{"formula": "O dangling bond (backed by three Hf) with added H near the interface of amorphous HfO2 on monolayer MoS2", "case": "1.5 Å into the a-HfO2 from interface 2", "xc": "r2SCAN+rVV10", "remark": "one site in one model; a lower structure may be missing; not checked against measurements", "binding energy (positive if bound) relative to interstitial H 5.4 Å into the amorphous HfO2 (Fermi level at mid-gap of monolayer MoS2) [eV]": 0.41, "binding energy (positive if bound) relative to interstitial H 5.4 Å into the amorphous HfO2 (Fermi level at the CBM of monolayer MoS2) [eV]": 0.41}